First-principles data

compound; symmetry; theory; result
BaNi3Si2; P63/mmc; r2SCAN meta-GGA; bulk modulus 98 GPa
Y3Te2; Pnma; r2SCAN+rVV10; formation energy -1.28 eV/atom